Relaxed structures from a DFT study of V on Si's site at the Si core of the Lomer edge dislocation in SiC (F-43m)

They can include metastable forms and reference structures, such as a clean host or a free molecule. Learned potentials proposed many of the starting structures, and made any amorphous part.

The defect in the dipole's cell (C280Si279V, net moment 1 μB), relaxed in r2SCAN:
560
Lattice="15.3561 -15.482 -1.5404 15.3562 15.482 1.5401 0 0 12.3218" pbc="T T T"
Si 15.308 -13.823 0
C 13.913 -12.653 0
C 16.963 -12.728 0
Si 15.747 -9.398 -0.001
Si 18.83 -9.447 -0.001
Si 12.737 -9.318 0
Si 9.729 -9.206 0
C 20.435 -8.36 -0.002
C 14.276 -8.264 0
C 17.315 -8.308 -0.001
C 8.188 -8.193 0
C 11.27 -8.205 0
Si 6.648 -5.16 0
Si 9.724 -5.157 0
Si 12.732 -5.067 0
Si 15.731 -4.988 0
Si 18.821 -4.951 0
Si 21.966 -4.882 0
Si 25.12 -4.882 0
C 8.184 -4.172 0
C 5.175 -4.059 0.002
C 11.193 -4.052 -0.001
C 14.163 -3.904 0
C 17.215 -3.861 0
C 20.339 -3.793 0
C 26.746 -3.793 0
C 23.543 -3.695 0
Si 7.015 -1.031 -0.011
Si 9.33 -1.021 -0.004
Si 4.151 -0.696 0.008
Si 12.197 -0.67 0
Si 1.113 -0.59 0.002
Si 15.252 -0.582 0
Si 18.356 -0.516 0
Si 28.726 -0.518 0
Si 21.551 -0.366 0
Si 25.534 -0.366 0
C 5.821 0.354 0.044
C 15.063 -14.908 1.541
Si 14.072 -11.564 1.54
Si 17.12 -11.633 1.54
C 18.757 -10.561 1.541
C 15.662 -10.49 1.54
C 12.676 -10.373 1.541
Si 8.188 -7.181 1.54
Si 11.271 -7.184 1.54
Si 14.286 -7.194 1.54
Si 17.325 -7.194 1.54
Si 20.436 -7.208 1.539
Si 23.544 -7.21 1.54
C 6.641 -6.174 1.541
C 9.733 -6.172 1.54
C 12.776 -6.115 1.54
C 15.787 -6.083 1.54
C 18.868 -6.078 1.54
C 21.988 -6.039 1.54
Si 8.186 -3.166 1.537
Si 5.245 -3.016 1.541
Si 11.121 -3.008 1.538
Si 14.04 -2.819 1.54
Si 17.097 -2.759 1.54
Si 20.256 -2.668 1.54
Si 26.828 -2.668 1.541
Si 23.542 -2.539 1.54
C 6.767 -2.041 1.539
C 9.598 -2.037 1.536
C 3.914 -1.77 1.547
C 12.445 -1.755 1.54
C 15.466 -1.67 1.54
C 18.56 -1.613 1.54
C 28.523 -1.614 1.541
C 21.771 -1.482 1.54
C 25.313 -1.482 1.54
Si 10.147 1.438 1.539
Si 3.037 1.591 1.54
Si 13.332 1.599 1.54
Si 16.421 1.662 1.54
Si 19.44 1.757 1.54
Si 27.646 1.757 1.54
Si 22.255 2.085 1.54
Si 24.832 2.085 1.54
C 8.201 2.411 1.538
C 4.767 2.656 1.547
C 11.602 2.658 1.541
C 14.767 2.758 1.54
C 17.818 2.83 1.54
C 20.702 3.048 1.54
C 26.385 3.048 1.54
C 23.544 3.322 1.54
Si 6.628 5.937 1.537
Si 9.764 5.951 1.544
Si 12.909 6.042 1.542
Si 15.987 6.086 1.541
Si 18.996 6.163 1.54
Si 22.003 6.276 1.54
C 8.191 7.107 1.54
C 11.306 7.134 1.543
C 14.421 7.179 1.541
C 17.457 7.218 1.541
C 20.462 7.276 1.54
Si 18.993 10.409 1.541
Si 12.909 10.533 1.541
Si 15.996 10.49 1.541
C 14.513 11.62 1.541
C 17.561 11.571 1.542
Si 6.21 1.435 1.552
Si 15.311 -13.822 3.081
C 13.914 -12.653 3.081
C 16.966 -12.726 3.081
Si 15.745 -9.397 3.081
Si 18.825 -9.442 3.081
Si 12.736 -9.318 3.081
Si 9.729 -9.206 3.081
C 20.432 -8.356 3.081
C 14.275 -8.263 3.081
C 17.312 -8.304 3.081
C 8.188 -8.193 3.081
C 11.269 -8.205 3.081
Si 6.65 -5.159 3.08
Si 9.725 -5.156 3.08
Si 12.733 -5.068 3.08
Si 15.731 -4.989 3.081
Si 18.821 -4.951 3.081
Si 21.966 -4.882 3.081
Si 25.12 -4.881 3.081
C 8.186 -4.17 3.079
C 5.178 -4.058 3.081
C 11.195 -4.052 3.079
C 14.164 -3.905 3.08
C 17.216 -3.862 3.081
C 20.339 -3.793 3.081
C 26.746 -3.792 3.081
C 23.543 -3.695 3.081
Si 7.036 -1.034 3.082
Si 9.337 -1.032 3.081
Si 4.17 -0.682 3.082
Si 12.2 -0.675 3.081
Si 1.12 -0.586 3.081
Si 15.252 -0.583 3.081
Si 18.356 -0.516 3.081
Si 28.729 -0.518 3.081
Si 21.551 -0.366 3.081
Si 25.535 -0.366 3.081
C 5.891 0.377 3.09
C 10.482 0.38 3.081
C 2.794 0.512 3.082
C 13.579 0.516 3.081
C 16.667 0.576 3.081
C 19.762 0.672 3.081
C 27.324 0.672 3.081
C 22.725 1.068 3.081
C 24.362 1.068 3.081
Si 8.191 3.577 3.079
Si 4.903 3.764 3.084
Si 11.472 3.762 3.081
Si 14.611 3.851 3.081
Si 17.66 3.918 3.081
Si 20.61 4.1 3.081
Si 26.478 4.1 3.081
Si 23.544 4.287 3.081
C 6.597 4.78 3.08
C 9.782 4.784 3.081
C 12.975 4.922 3.081
C 16.07 4.993 3.081
C 19.056 5.108 3.081
C 22.014 5.27 3.081
C 25.074 5.27 3.081
Si 11.299 8.279 3.082
Si 14.407 8.289 3.082
Si 17.444 8.286 3.081
Si 20.459 8.296 3.081
C 9.743 9.445 3.081
C 12.865 9.408 3.082
C 15.943 9.398 3.082
C 18.953 9.364 3.081
Si 14.63 12.721 3.081
Si 17.681 12.653 3.084
C 16.259 13.807 3.082
C 15.063 -14.908 4.621
Si 14.072 -11.564 4.621
Si 17.12 -11.633 4.621
C 18.757 -10.561 4.62
C 15.662 -10.49 4.621
C 12.676 -10.373 4.621
Si 8.188 -7.181 4.621
Si 11.271 -7.183 4.621
Si 14.286 -7.194 4.621
Si 17.325 -7.194 4.622
Si 20.436 -7.208 4.622
Si 23.544 -7.211 4.621
C 6.642 -6.173 4.621
C 9.733 -6.171 4.621
C 12.776 -6.114 4.621
C 15.787 -6.083 4.622
C 18.868 -6.078 4.622
C 21.989 -6.039 4.621
Si 8.187 -3.169 4.621
Si 5.249 -3.016 4.621
Si 11.123 -3.011 4.621
Si 14.041 -2.82 4.621
Si 17.097 -2.76 4.621
Si 20.256 -2.668 4.621
Si 26.829 -2.668 4.621
Si 23.543 -2.539 4.621
C 6.769 -2.046 4.621
C 9.602 -2.043 4.621
C 3.925 -1.762 4.621
C 12.447 -1.756 4.621
C 15.466 -1.67 4.621
C 18.56 -1.613 4.621
C 28.525 -1.613 4.621
C 21.771 -1.482 4.621
C 25.314 -1.482 4.621
Si 6.233 1.439 4.621
Si 10.145 1.437 4.621
Si 3.044 1.596 4.621
Si 13.331 1.598 4.621
Si 16.42 1.662 4.621
Si 19.44 1.757 4.621
Si 27.647 1.757 4.621
Si 22.255 2.085 4.621
Si 24.832 2.085 4.621
C 8.188 2.41 4.621
C 4.777 2.656 4.621
C 11.599 2.657 4.621
C 14.766 2.758 4.621
C 17.817 2.83 4.621
C 20.702 3.048 4.621
C 26.386 3.048 4.621
C 23.544 3.322 4.621
Si 6.623 5.943 4.621
Si 9.756 5.945 4.621
Si 12.905 6.04 4.621
Si 15.985 6.085 4.621
Si 18.995 6.163 4.621
Si 22.003 6.275 4.621
C 8.188 7.108 4.621
C 11.301 7.129 4.621
C 14.419 7.177 4.621
C 17.456 7.218 4.621
C 20.462 7.276 4.621
Si 18.996 10.41 4.621
Si 12.91 10.533 4.621
Si 15.997 10.49 4.622
C 14.514 11.62 4.621
C 17.562 11.571 4.623
Si 15.308 -13.823 6.161
C 13.913 -12.653 6.161
C 16.964 -12.728 6.161
Si 15.747 -9.398 6.162
Si 18.83 -9.447 6.162
Si 12.737 -9.318 6.161
Si 9.729 -9.206 6.161
C 20.435 -8.36 6.163
C 14.276 -8.264 6.162
C 17.315 -8.308 6.163
C 8.188 -8.193 6.161
C 11.27 -8.205 6.161
Si 6.65 -5.159 6.161
Si 9.725 -5.156 6.162
Si 12.733 -5.068 6.162
Si 15.731 -4.989 6.162
Si 18.821 -4.951 6.162
Si 21.966 -4.882 6.161
Si 25.121 -4.882 6.161
C 8.186 -4.17 6.163
C 5.178 -4.058 6.161
C 11.195 -4.052 6.163
C 14.164 -3.905 6.162
C 17.216 -3.861 6.161
C 20.34 -3.793 6.161
C 26.746 -3.793 6.161
C 23.543 -3.695 6.161
Si 7.036 -1.035 6.159
Si 9.337 -1.032 6.161
Si 4.17 -0.682 6.16
Si 12.2 -0.675 6.161
Si 1.12 -0.586 6.161
Si 15.252 -0.583 6.161
Si 18.356 -0.516 6.161
Si 28.729 -0.518 6.161
Si 21.551 -0.365 6.161
Si 25.535 -0.366 6.161
C 5.891 0.377 6.151
C 10.482 0.38 6.161
C 2.794 0.512 6.161
C 13.579 0.516 6.161
C 16.667 0.576 6.161
C 19.762 0.672 6.161
C 27.324 0.672 6.161
C 22.725 1.068 6.161
C 24.362 1.068 6.161
Si 8.191 3.577 6.163
Si 4.903 3.764 6.159
Si 11.472 3.762 6.161
Si 14.611 3.851 6.161
Si 17.66 3.918 6.161
Si 20.61 4.1 6.161
Si 26.478 4.1 6.161
Si 23.544 4.287 6.161
C 6.597 4.78 6.162
C 9.782 4.784 6.161
C 12.975 4.922 6.161
C 16.07 4.993 6.161
C 19.056 5.108 6.161
C 22.014 5.27 6.161
C 25.074 5.27 6.161
Si 11.299 8.279 6.16
Si 14.407 8.288 6.161
Si 17.445 8.286 6.161
Si 20.46 8.297 6.161
C 9.743 9.445 6.161
C 12.865 9.407 6.16
C 15.943 9.397 6.161
C 18.955 9.364 6.161
Si 14.632 12.721 6.161
Si 17.686 12.657 6.161
C 16.263 13.809 6.161
C 15.058 -14.91 7.701
Si 14.072 -11.565 7.702
Si 17.121 -11.639 7.704
C 18.765 -10.571 7.705
C 15.665 -10.492 7.702
C 12.677 -10.374 7.701
Si 8.188 -7.181 7.701
Si 11.271 -7.184 7.702
Si 14.286 -7.195 7.702
Si 17.326 -7.195 7.702
Si 20.437 -7.208 7.702
Si 23.546 -7.211 7.702
C 6.641 -6.174 7.701
C 9.733 -6.172 7.702
C 12.776 -6.115 7.702
C 15.788 -6.083 7.702
C 18.868 -6.078 7.702
C 21.989 -6.039 7.702
Si 8.186 -3.167 7.704
Si 5.245 -3.016 7.701
Si 11.121 -3.008 7.704
Si 14.04 -2.819 7.702
Si 17.097 -2.759 7.701
Si 20.256 -2.668 7.701
Si 26.828 -2.668 7.701
Si 23.543 -2.539 7.701
C 6.767 -2.042 7.701
C 9.598 -2.037 7.706
C 3.914 -1.77 7.695
C 12.445 -1.754 7.702
C 15.466 -1.67 7.701
C 18.56 -1.613 7.701
C 28.524 -1.614 7.701
C 21.771 -1.482 7.701
C 25.314 -1.482 7.701
Si 6.21 1.435 7.69
Si 10.147 1.438 7.702
Si 3.037 1.591 7.702
Si 13.332 1.599 7.702
Si 16.421 1.662 7.701
Si 19.44 1.757 7.701
Si 27.646 1.757 7.701
Si 22.255 2.085 7.701
Si 24.832 2.085 7.701
C 8.201 2.411 7.704
C 4.767 2.657 7.695
C 11.602 2.658 7.701
C 14.767 2.758 7.701
C 17.818 2.83 7.701
C 20.702 3.048 7.701
C 26.386 3.048 7.701
C 23.544 3.322 7.701
Si 6.628 5.937 7.705
Si 9.764 5.951 7.698
Si 12.909 6.042 7.7
Si 15.987 6.085 7.701
Si 18.996 6.163 7.701
Si 22.004 6.275 7.701
C 8.191 7.107 7.702
C 11.306 7.133 7.699
C 14.421 7.178 7.7
C 17.457 7.218 7.701
C 20.463 7.276 7.701
Si 18.996 10.41 7.701
Si 12.91 10.532 7.701
Si 15.997 10.49 7.7
C 14.514 11.62 7.701
C 17.562 11.571 7.699
Si 15.305 -13.824 9.242
C 13.91 -12.654 9.242
C 16.956 -12.735 9.242
Si 15.747 -9.398 9.242
Si 18.831 -9.448 9.242
Si 12.737 -9.318 9.242
Si 9.729 -9.206 9.242
C 20.436 -8.36 9.242
C 14.277 -8.264 9.242
C 17.316 -8.309 9.242
C 8.188 -8.193 9.242
C 11.27 -8.205 9.242
Si 6.648 -5.16 9.241
Si 9.724 -5.157 9.242
Si 12.732 -5.067 9.242
Si 15.731 -4.988 9.242
Si 18.821 -4.951 9.242
Si 21.966 -4.882 9.241
Si 25.121 -4.882 9.241
C 8.185 -4.172 9.242
C 5.175 -4.059 9.24
C 11.193 -4.052 9.243
C 14.163 -3.904 9.242
C 17.215 -3.861 9.242
C 20.34 -3.793 9.241
C 26.746 -3.793 9.241
C 23.543 -3.695 9.241
Si 9.33 -1.021 9.246
Si 4.151 -0.696 9.234
Si 12.197 -0.67 9.242
Si 1.113 -0.59 9.24
Si 15.252 -0.582 9.242
Si 18.356 -0.516 9.241
Si 28.726 -0.518 9.241
Si 21.551 -0.365 9.241
Si 25.534 -0.366 9.241
C 5.822 0.354 9.197
C 10.483 0.386 9.245
C 2.78 0.503 9.239
C 13.581 0.517 9.242
C 16.668 0.576 9.242
C 19.763 0.672 9.242
C 27.322 0.672 9.241
C 22.725 1.068 9.241
C 24.361 1.068 9.241
Si 8.237 3.578 9.249
Si 4.916 3.745 9.24
Si 11.486 3.765 9.242
Si 14.617 3.851 9.242
Si 17.662 3.918 9.242
Si 20.611 4.1 9.242
Si 26.478 4.1 9.241
Si 23.545 4.287 9.241
C 6.61 4.767 9.248
C 9.803 4.799 9.234
C 12.984 4.926 9.24
C 16.073 4.994 9.241
C 19.057 5.109 9.241
C 22.015 5.27 9.241
C 25.074 5.27 9.241
Si 11.3 8.279 9.241
Si 14.408 8.289 9.241
Si 17.445 8.286 9.241
Si 20.46 8.296 9.241
C 9.744 9.445 9.241
C 12.866 9.407 9.241
C 15.943 9.398 9.241
C 18.954 9.364 9.241
Si 14.63 12.72 9.241
Si 17.681 12.653 9.238
C 16.259 13.806 9.24
Si 7.015 -1.032 9.251
C 15.058 -14.91 10.782
Si 14.072 -11.565 10.781
Si 17.121 -11.639 10.779
C 18.764 -10.57 10.779
C 15.665 -10.492 10.781
C 12.677 -10.374 10.782
Si 8.187 -7.181 10.782
Si 11.271 -7.184 10.782
Si 14.286 -7.195 10.782
Si 17.326 -7.195 10.781
Si 20.437 -7.208 10.781
Si 23.546 -7.211 10.781
C 6.641 -6.174 10.782
C 9.733 -6.173 10.782
C 12.776 -6.115 10.782
C 15.788 -6.083 10.781
C 18.868 -6.078 10.781
C 21.989 -6.039 10.781
Si 8.182 -3.169 10.782
Si 5.239 -3.021 10.782
Si 11.118 -3.007 10.782
Si 14.039 -2.819 10.782
Si 17.096 -2.759 10.782
Si 20.256 -2.668 10.782
Si 26.828 -2.669 10.782
Si 23.542 -2.539 10.782
C 6.758 -2.051 10.782
C 9.593 -2.037 10.782
C 3.914 -1.769 10.782
C 12.443 -1.754 10.782
C 15.465 -1.67 10.782
C 18.56 -1.613 10.782
C 28.523 -1.614 10.782
C 21.771 -1.482 10.782
C 25.313 -1.482 10.782
V 6.352 1.446 10.782
Si 10.165 1.472 10.782
Si 3.029 1.577 10.782
Si 13.34 1.604 10.782
Si 16.424 1.662 10.782
Si 19.442 1.758 10.782
Si 27.645 1.757 10.782
Si 22.256 2.085 10.782
Si 24.832 2.085 10.782
C 8.358 2.434 10.782
C 4.74 2.616 10.783
C 11.634 2.661 10.782
C 14.777 2.758 10.782
C 17.821 2.83 10.782
C 20.703 3.048 10.782
C 26.385 3.048 10.782
C 23.544 3.322 10.782
Si 6.629 5.936 10.782
Si 9.766 5.95 10.782
Si 12.911 6.042 10.782
Si 15.988 6.086 10.782
Si 18.996 6.163 10.782
Si 22.004 6.276 10.782
C 8.192 7.107 10.782
C 11.307 7.133 10.782
C 14.422 7.179 10.782
C 17.458 7.218 10.782
C 20.463 7.276 10.782
Si 18.993 10.409 10.781
Si 12.909 10.532 10.782
Si 15.996 10.49 10.781
C 14.513 11.62 10.782
C 17.561 11.571 10.781
C 10.483 0.386 12.318
C 2.78 0.503 12.325
C 13.581 0.517 12.322
C 16.668 0.576 12.322
C 19.763 0.672 12.322
C 27.322 0.671 12.322
C 22.725 1.068 12.322
C 24.361 1.068 12.322
Si 8.237 3.578 12.315
Si 4.916 3.745 12.324
Si 11.486 3.765 12.322
Si 14.617 3.851 12.322
Si 17.662 3.918 12.322
Si 20.611 4.1 12.322
Si 26.478 4.1 12.322
Si 23.544 4.287 12.322
C 6.61 4.767 12.316
C 9.803 4.799 12.33
C 12.984 4.926 12.324
C 16.073 4.994 12.322
C 19.057 5.109 12.322
C 22.015 5.27 12.322
C 25.074 5.27 12.322
Si 11.3 8.279 12.323
Si 14.408 8.289 12.322
Si 17.445 8.286 12.322
Si 20.459 8.297 12.322
C 9.744 9.445 12.322
C 12.865 9.407 12.322
C 15.943 9.399 12.322
C 18.953 9.364 12.322
Si 14.629 12.72 12.322
Si 17.68 12.653 12.322
C 16.257 13.806 12.322
